Computed values

PBE gives MoTi₂HfSi₄ in Pmm2 a D(E) averaged from about 0.2 eV below to about 0.2 eV above EF of 0.572 states/eV per atom. LDA predicts that Na5AsF2 in P4/mmm (at 12 GPa) has a D(E) averaged from about 0.2 eV below to about 0.2 eV above EF of 0.181 states/eV per atom.